PBEsol on HSE06 geometries gives the v_In defect in ZB InP (charge 0, spin 1/2, about Cs symmetry, nucleus: P with 3 P at 2.25 Å, part of the defect, 5.2 Å from the atom with the most spin) (remark: a lower, rearranged state exists; the state is in doubt) a net spin on the atom (in its Voronoi cell) of 0.002 electrons.
DD-PBE0 on HSE06 geometries gives the Al_Si defect in zircon-type HfO4Si (charge 0, spin 1/2, about Cs symmetry, nucleus: Al with 4 O at 1.70 to 1.82 Å, part of the defect, 1.82 Å from the atom with the most spin) (remark: a lower, rearranged state exists) a net spin on the atom (in its Voronoi cell) of -0.005 electrons.
HSE06 gives the Cr_Si defect in c-Si (charge -1, spin 3/2, about C3v symmetry, nucleus: Si with 4 Si at 2.36 Å, 3.84 Å from the atom with the most spin, mean of 6 alike) a net spin on the atom (in its Voronoi cell) of -0.010 electrons, a net s spin on the atom (in its PAW sphere) of 0.001 electrons, a net p spin on the atom (in its PAW sphere) of -0.001 electrons and a net d spin on the atom (in its PAW sphere) of -0.002 electrons.
r2SCAN on HSE06 geometries predicts that the (v_C–v_C) defect complex in cubic diamond (C) (charge +1, spin 1/2, about Cs symmetry, nucleus: C with 4 C at 1.54 to 1.56 Å, 2.43 Å from the atom with the most spin, mean of 2 alike, the lower in isotropic coupling's size of 2 such) (remark: may be spin-contaminated) has a net spin on the atom (in its Voronoi cell) of 0.023 electrons.
PBEsol on HSE06 geometries predicts that the (B_Si–Mg_Si) defect complex in alpha-quartz O2Si (P3221) (charge 0, spin 1/2, about C1 symmetry, nucleus: Si with 4 O at 1.60 to 1.61 Å, 3.59 Å from the atom with the most spin) has a net spin on the atom (in its Voronoi cell) of 0.000 electrons.
r2SCAN on HSE06 geometries predicts that the Si_i defect in zinc-blende Si0.5Ge0.5 (F-43m) (an ordered alloy, charge -1, spin 1/2, about C1 symmetry, nucleus: Si with 1 Si at 2.37 Å and 3 Ge at 2.41 to 2.42 Å, 2.92 Å from the atom with the most spin) (remark: the state is in doubt; probably depends on the cell's size) has a net spin on the atom (in its Voronoi cell) of 0.040 electrons.
PBEsol on HSE06 geometries gives the (Zn_Ga–Zn_Ga) defect complex in GaInO4Zn (P2/m) (Ga and Zn ordered in rows, charge +1, spin 3/2, about Cs symmetry, nucleus: Ga with 5 O at 1.84 to 2.15 Å, 3.97 Å from the atom with the most spin, mean of 2 alike) (remark: a mean over unlike nuclei or directions) a net spin on the atom (in its Voronoi cell) of -0.003 electrons.
r2SCAN on HSE06 geometries predicts that a vacancy of Hf in monoclinic HfO2 (P21/c) (charge -3, spin 1/2, about C1 symmetry, nucleus: Hf with 7 O at 2.06 to 2.22 Å, 3.17 Å from the atom with the most spin) (remark: this charge is never the stable one) has a net spin on the atom (in its Voronoi cell) of -0.002 electrons.
DD-PBE0 on HSE06 geometries predicts that the Ga_Si defect in β-N4Si3 (P63/m) (charge 0, spin 1/2, about Cs symmetry, nucleus: Si with 4 N at 1.73 to 1.74 Å, 3.35 Å from the atom with the most spin, mean of 4 alike) has a net spin on the atom (in its Voronoi cell) of 0.000 electrons.
r2SCAN on HSE06 geometries gives the (v_Ga–v_P) defect complex in 3C-GaP (charge -3, spin 1/2, about Cs symmetry, nucleus: P with 4 Ga at 2.35 to 2.41 Å, 2.41 Å from the atom with the most spin) a net spin on the atom (in its Voronoi cell) of 0.059 electrons.
r2SCAN on HSE06 geometries predicts that the (C_Si–H_i) defect complex in 4H-CSi (4H polytype, charge 0, spin 1/2, on the hexagonal site of Si, about Cs symmetry, nucleus: Si with 4 C at 1.88 to 2.00 Å, 3.19 Å from the atom with the most spin) has a net spin on the atom (in its Voronoi cell) of 0.039 electrons.
DD-PBE0 on HSE06 geometries predicts that the v_O defect in rutile O2Sn (P42/mnm) (charge +1, spin 1/2, about C2v symmetry, nucleus: Sn with 6 O at 2.06 to 2.08 Å, 3.76 Å from the atom with the most spin, mean of 2 alike) has a net spin on the atom (in its Voronoi cell) of 0.003 electrons.